Calculated properties

| compound | symmetry | method | reflectivity at 450 nm [%] | reflectivity at 550 nm [%] | reflectivity at 633 nm [%] | reflectivity at 650 nm [%] |
|---|---|---|---|---|---|---|
| Mg4PtSn | C2/c | r²SCAN | 65 | 64 | 65 | 65 |
| UNi2Sn | Fm-3m | r²SCAN | 41 | 51 | 50 | 50 |
| Zr3Se4 | Cmmm | r²SCAN | 22 | 33 | 56 | 59 |
| Hf3Si | I4/mmm | r²SCAN | 50 | 50 | 54 | 55 |